Calculated properties

HSEsol gives the (11-20) surface of Ba2OS (R-3m) (8.3 Å film) a theoretical smallest direct gap of 3.130 eV.
DFT (PBE) gives L10-ordered GaMn a density of states within about 0.2 eV of the Fermi level of 0.479 states/eV per atom, a mean Fermi velocity of 5.101 10⁵ m/s, a spin polarisation near the Fermi level of -29.29 % and a largest spin moment on one atom of 2.497 μB.
DFT (r2SCAN) gives a (11-20)-oriented surface of wurtzite BP (slab thickness = 9.5 Å) an ionization energy of 5.70 eV.
hybrid DFT (HSE06) predicts that the (001) surface of Ba2TiO4 (I4/mmm) (6.7 Å film) has a theoretical smallest direct gap of 3.225 eV.
MACE-MPA-0 (machine-learned potential) predicts that O4RuTi (P-421m) has an elastic constant C44 of 76.70 GPa and a Poisson's ratio (Hill average) of 0.356.
HSE06@PBE predicts that a (11-20)-oriented surface of ordered Al0.5Ga0.5P (P3m1) (slab thickness = 7.8 Å) has an ionization energy of 6.14 eV.
WC gives a (100)-oriented surface of HfO4Si (P-421m) (slab thickness = 4.5 Å) (remark: doubtful: it includes the strain energy of another functional's geometry) a surface energy of 0.38 J/m2.
PBE+U gives a (10-10)-oriented surface of wurtzite SeZn (P63mc) (slab thickness = 13.8 Å) a theoretical smallest direct gap of 2.017 eV. Experimentally, bulk SeZn (wurtzite, P63mc) has a band gap of 2.83 eV (300 K, direct).
DFT (r2SCAN) gives substitutional Ni on the Al site (NiAl) (next to 1 As and 3 P) in Al2As2Ga3P3 (Cm) (sublattice concentration 1/6) (remark: doubtful: the moment doesn't fit the electron count, so bands are partly filled on this k-mesh) a net spin moment of the cell of 1.78 μB and a largest spin moment on one atom of 1.033 μB.
DFT (LDA) predicts that a (10-10)-oriented surface of CHf2N (P-3m1) (slab thickness = 5.4 Å) has a mean distance to the nearest neighbour of 2.170 Å, a distance between the film's outermost nuclei of 4.083 Å and a shortest distance between two atoms of 2.148 Å.
DFT (PBEsol) gives a (10-10)-oriented surface of BaS3Ta (P63/mmc) (slab thickness = 6.0 Å) a work function of 2.81 eV.
SevenNet-l3i5+D3(BJ) (machine-learned potential) gives Hf3ZrN4Cl4 (Cm) a formation energy of -1.99 eV/atom.
RPBE predicts that a (10-10)-oriented surface of w-BN (P63mc) (slab thickness = 13.2 Å) has an ionization energy of 6.39 eV.
PBE0@PBE gives the (110) surface of zinc-blende GaP (F-43m) (9.6 Å film) a theoretical band gap of 2.23 eV. As measured, GaP (F-43m) has a band gap of 2.25 eV (p-type).
optB88-vdW gives As substituting for S (site 2 of 3) in HfSnS3Se (P3m1) (1 in 12) (remark: doubtful: it includes the strain energy of another functional's geometry) a substitution energy of 2.94 eV.
DFT (PBEsol) gives a (100)-oriented surface of ordered AlP0.8As0.2 (I-4) (slab thickness = 4.4 Å) an electron affinity of 5.02 eV.
MS2 gives Li2NbO6Ta (R3) (remark: doubtful: it includes the strain energy of another functional's geometry) a formation energy of -2.66 eV/atom.
DFT (r2SCAN) predicts that VN (P63/mmc) has a density of states within about 0.4 eV of the Fermi level of 0.339 states/eV per atom.
vdW-DF-cx predicts that substitutional Te on the Sb site (TeSb) in AsIn4P2Sb (P-42m) (sublattice concentration 1/4) has a theoretical gap between filled and empty levels of 0.000 eV.
rVV10 gives the (100) surface of CoB (Pnma) (10.2 Å film) a work function of 4.66 eV.
DFT (PBEsol) gives a (11-20)-oriented surface of WC-type MoP (slab thickness = 4.8 Å) a surface energy of 2.55 J/m2.
r2SCAN+rVV10 predicts that CoFeMn2 (F-43m) has a net magnetic moment of 3.01 μB/atom.
DFT (LDA) gives ordered W0.5Mo0.5N (P3m1) a density of states within about 0.4 eV of the Fermi level of 0.362 states/eV per atom.
PBE+D3(BJ) predicts that a sheet of Hf2ZrS5Se (Cm) (2 layers) has an electron affinity of 5.22 eV.
HSE06@PBE predicts that a neutral Se vacancy (VSe) (next to 2 Bi and 1 Sb) in a sheet of BiSbSe2Te (supercell of 20 atoms) has an ionization energy of 5.04 eV.
DFT (PBE) predicts that luzonite-type In0.25Ga0.75P has a shear modulus (Hill average) of 44.34 GPa, a Young's modulus (Hill average) of 110.1 GPa, an energy of mixing from InP and GaP in the F-43m structure of 21.61 meV/atom, a Poisson's ratio (Hill average) of 0.242, a Vickers hardness (empirical estimate) of 6.695 GPa and a longitudinal speed of sound in a polycrystal of 5.573 km/s.
DFT (r2SCAN) predicts that In3GaP2As2 (Pm) has a transverse speed of sound in a polycrystal of 2.603 km/s and an elastic Debye temperature of 292.9 K.
DFT (LDA) predicts that neutral C at an interstitial site (C_i) in cubic H2Lu (supercell of 24 atoms) has a density of states within about 0.4 eV of the Fermi level of 0.132 states/eV per atom.
PBE+D3(BJ) gives ordered TiCl1.5Br1.5 (R3) a density of states within about 0.2 eV of the Fermi level of 0.708 states/eV per atom, a spin polarisation near the Fermi level of 99.99 % and a largest spin moment on one atom of 0.771 μB.
DFT (LDA) gives rock-salt BrLi a hole mass (harmonic mean over directions) of 0.934 m_e, a shear modulus (Hill average) of 21.79 GPa, a Young's modulus (Hill average) of 53.70 GPa, an elastic constant C11 of 62.68 GPa, an elastic constant C12 of 18.83 GPa and an elastic constant C44 of 21.70 GPa. As measured, it has a shear modulus of 15.06 GPa (rock salt, 295 K, Hill average of single-crystal elastic constants, ultrasonic pulse), a Young's modulus of 37.67 GPa (NaCl structure, polycrystal, 298 K, Voigt-Reuss-Hill average of single-crystal constants, from single-crystal elastic constants), a C11 of 39.4 GPa (single crystal, 298 K), a C12 of 18.8 GPa (single crystal, 298 K) and a C44 of 19.1 GPa (rock salt, single crystal).
DFT (PBEsol) gives substitutional Ge on the P site (GeP) in HfN3P (Amm2) (sublattice concentration 1/6) (remark: doubtful) a net spin moment of the cell of 0.387 μB and a largest spin moment on one atom of 0.022 μB.
DFT (PBE) gives LaLuO3 (P21/m) (remark: doubtful) a hole mass (harmonic mean over directions) of 3.797 m_e.